Simulation summary

formula & symmetry & method & electrons per atom (filled shells, In 5p) & band centre from the Fermi level (filled shells, In 5p) [eV] \\
\hline
Sc8Co2In & C2/m & r2SCAN & 3.1 & -1.85 \\